Simulation summary

diamond cubic Si (Fd-3m), Co on Si's site, charge 0, spin 1/2, about C3v symmetry, nucleus: Si with 1 Co at 2.31 Å and 3 Si at 2.35 Å, 2.31 Å from the atom with the most spin by r2SCAN on HSE06 geometries (remark: not fully relaxed; may be spin-contaminated) => net spin on the atom (in its Voronoi cell) 0.118 electrons
beta-Si3N4, C_Si center, charge -3, spin 1/2, about C1 symmetry, nucleus: Si with 4 N at 1.72 to 1.77 Å, 2.92 Å from the atom with the most spin by r2SCAN on HSE06 geometries (remark: this charge is never the stable one) => net spin on the atom (in its Voronoi cell) 0.016 electrons